Simulation summary

compound; symmetry; method; reflectivity for light of wavelength 450 nm [%]; reflectivity for light of wavelength 550 nm [%]; reflectivity for light of wavelength 633 nm [%]; reflectivity for light of wavelength 650 nm [%]
tetragonal Y4Se7 (yttrium selenide); P-42m, no. 111; r2SCAN; 23; 18; 13; 13
tetragonal NbSiP; I4/mmm, no. 139; r2SCAN; 42; 45; 49; 49
rhombohedral GaSnBiTe (gallium tin bismuth telluride); R3m, no. 160; r2SCAN+rVV10; 46; 43; 43; 43
hexagonal intermetallic BaAl5; P6/mmm, no. 191; r2SCAN; 73; 67; 64; 65
rhombohedral intermetallic Pd2Cu2Al3; R-3m, no. 166; r2SCAN; 42; 28; 69; 73
Y4Rh3Zn; P4/mmm; r2SCAN; 39; 39; 47; 50
BaInSn; Imm2; r2SCAN; 51; 50; 50; 50
tetragonal Y2Pd3CuGe4 (yttrium palladium copper germanide); P-4m2, no. 115; r2SCAN; 42; 44; 60; 62
orthorhombic intermetallic Pd2InSn; Pmmn, no. 59; r2SCAN; 57; 60; 62; 63
rhombohedral ordered LaTe0.5Se0.125S0.375; R-3m, no. 166; r2SCAN+rVV10; 19; 16; 33; 40
trigonal Zr6CO; P-31c, no. 163; r2SCAN; 50; 54; 54; 53
tetragonal intermetallic Y4Rh3Pd; P4/mmm, no. 123; r2SCAN; 34; 43; 56; 58